Simulation summary

## Nb5W2 (I4/mmm, #139), neutral vacant W site, supercell of 35 atoms
r²SCAN results
density of states within about 0.4 eV of the Fermi level: 1.039 states/eV per atom

## palladium trifluoride (PdF3) (R-3c, #167)
r²SCAN results
density of states within about 0.4 eV of the Fermi level: 0.497 states/eV per atom